{"formula": "InGaZnO4", "sg": "P2/m", "case": "N on the O site, Ga and Zn ordered in rows, charge +4, C1 symmetry, local vibrational mode: the 2nd highest of 3 found about its light atoms, an asymmetric O-N-O stretch", "xc": "HSE06 at r²SCAN's lattice", "remark": "its lab check passed, but had no case like this; further local modes may be missing", "harmonic wavenumber [cm-1]": 1033}
{"formula": "H3PO4-promoted aqueous-phase hydrolysis of the Si-O linkage in the Si(OH)F2-OSiH3 cluster representing SiO2", "case": "3 added explicit waters, c(etchant) = 1 mol/L, along the associative path", "xc": "PBE0-D3(BJ)/SMD//B3LYP-D4", "remark": "this method missed its lab check", "Gibbs energy barrier at 25 °C (largest rise from the reactants or any minimum reached first) [kJ/mol]": 56.3, "log10 of the Eyring rate per bond in s⁻¹ (25 °C, 1 mol/L of etchant)": 2.9}
{"formula": "gaseous CoHCl⁺", "case": "rearranged, cation of: chlorohydridocobalt", "xc": "ωB97M-V//ωB97X-D3(BJ)", "ground-state spin multiplicity": 3}
{"formula": "single Cu adatom at a B-type step on Cu(111) with Ti in every other edge site", "xc": "transition-state theory on r²SCAN+rVV10 with PBEsol's prefactor", "remark": "this method missed its lab check on barriers; the slab's magnetism may be an artefact; the added element's arrangement is assumed", "rate per path of descending the step by a hop (25 °C) [s⁻¹]": 9500, "rate per path of descending the step by a hop (100 °C) [s⁻¹]": 470000, "rate per path of descending the step by a hop (250 °C) [s⁻¹]": 4.1e+07, "rate per path of descending the step by a hop (400 °C) [s⁻¹]": 4.8e+08}
{"formula": "GaSb", "case": "Al on the Ga site, BTE-RTA at 300 K, neutral defect density of 1e20 cm^-3", "xc": "PBEsol (partly with r²SCAN force constants) + T-matrix and Boltzmann transport", "remark": "the same calculation in r2SCAN missed its lab check; the host's gap nearly or wholly closes in this functional", "phonon frequency (below which 50% of the heat is carried) [THz]": 1.1, "phonon mean free path (below which 50% of the heat is carried) [nm]": 430}
{"formula": "amorphous gallium zinc oxide with an atomic Ga:Zn ratio of 1:5", "case": "O atom (bonded to 1 Ga and 3 Zn at 1.86 to 2.23 Å), sample 2, generated by quenching, no defect introduced", "xc": "LAK on r²SCAN geometries", "remark": "such values missed their lab check; a learned potential made the glass", "quadrupole coupling C_Q of ¹⁷O [MHz]": -1.30}
{"formula": "clean ruthenium (0001) surface", "case": "full inhibitor layer of N,N-dimethylaniline (bound by PhNMe2 → C8H10N* + ½ H2), grafting density 1.9 molecules/nm², 1.57 nm² simulation cell", "xc": "r²SCAN+rVV10", "diameter of the widest opening once the most weakly held molecule is removed [Å]": 6.9, "fraction of the surface covered by the molecules' van der Waals spheres": 0.90, "diameter of the widest opening [Å]": 1.9, "mean height of the molecules' top atoms above the surface [Å]": 4.2}
{"formula": "otherwise clean Si(001)-(2×1) with one subsurface Ge atom directly below the reaction site", "case": "reaction SiH2Cl* → SiH2* + Cl* (decomposition of an adsorbed fragment; the group's Cl moves to a surface Si atom that is three or more bonds from its site, and its Si atom bonds to a surface Si atom that is two bonds from its site) at the two atoms of one dimer (Si-SiH2Cl and Si-Cl), 2.36 nm² slab cell", "xc": "RPBE//r²SCAN+rVV10", "remark": "not checked against measurements", "reaction energy (to the product, at the best site found) [eV]": -0.72}